DFT results

| Crystal | Space group | Method | Result |
|---|---|---|---|
| SnN2 | Pa-3 | r2SCAN meta-GGA | mean electron mass 0.71 m_e |
| monoclinic Ca₃Ni₄Ga₂ | C2/m, no. 12 | r2SCAN meta-GGA | shear modulus 29.9 GPa; Young's modulus 78.7 GPa; Poisson ratio 0.32; density 4.94 g/cm³; hydrostatic bulk modulus 70.1 GPa; universal anisotropy index 0.89 |
| MgPd5In4 | P4/mmm | r2SCAN meta-GGA | permittivity at 633 nm (ε1) -4.9; permittivity at 633 nm (ε2) 4.1 |
| half-Heusler HfPdSn | - | r2SCAN meta-GGA | mean Bader charge (Hf) 1.71 e; mean Bader charge (Pd) -1.53 e; mean Bader charge (Sn) -0.18 e |
| tetragonal Ba₂CaAg₂ | P4/mbm, no. 127 | r2SCAN meta-GGA | unscreened plasma energy of free electrons 2.45 eV; least unscreened plasma energy over polarisations 2.38 eV; lowest plasmon 7.93 eV; plasmonic quality −ε1/ε2 at 633 nm 0.99; sunlight absorbed by an opaque piece 38 %; daylight through a 10 nm film 53 % |
| monoclinic Zr₃Ni₃PdAs₄ | Pm, no. 6 | r2SCAN meta-GGA | plasma frequency 1.05 eV; rms Fermi velocity 2.32 ×10⁵ m/s; resistivity times mean free path 111 ×10⁻¹⁶ Ω m²; lowest plasma frequency 0.85 eV; highest plasma frequency 1.17 eV; resistivity times mean free path along best axis 87.4 ×10⁻¹⁶ Ω m² |
| orthorhombic In₅P₃S₃ | Pmm2, no. 25 | r2SCAN+rVV10 | distance to the next valence band 0.17 eV |
| orthorhombic Hf₂IrPd | Cmcm, no. 63 | r2SCAN meta-GGA | resistivity times mean free path along worst axis 40.6 ×10⁻¹⁶ Ω m² |
| monoclinic CeMnCl₆ | C2/m, no. 12 | r2SCAN+U+rVV10 | electron density of states mass 29 m_e; effective density of conduction states at 300 K 4e+21 per cm³; distance to the next conduction band of its spin 0.08 eV; distance to the conduction bottom of the other spin 0.09 eV; hole mass 2.1 m_e; hole mass within layers 2.0 m_e |
| orthorhombic RaMgF₄ | Cmc2₁, no. 36 | r2SCAN meta-GGA | electron density of states mass 0.43 m_e; effective density of conduction states at 300 K 7.2e+18 per cm³; distance to the next conduction band 1.75 eV; hole mass 5.8 m_e; hole density of states mass 6.4 m_e; effective density of valence states at 300 K 4.1e+20 per cm³ |
| C12H20N4O12P4 | P-1 | r2SCAN+rVV10 | energy of formation -0.8 eV/atom |
| orthorhombic RbSr₂OsO₅ | Immm, no. 71 | r2SCAN meta-GGA | net moment 0.0 μB/atom |